{"compound": "ScCu2Si2", "space_group": "I4/mmm", "method": "r2SCAN", "rigidity modulus [GPa]": 74.8, "modulus of elasticity in tension [GPa]": 189}